Simulation summary

DFT (PBEsol) gives Sn3Sr2O8 (C2/m, monoclinic) a bulk modulus of 109 GPa.
DFT-LDA gives TaNb3C4 (Pm-3m) a calculated band gap of 0.00 eV.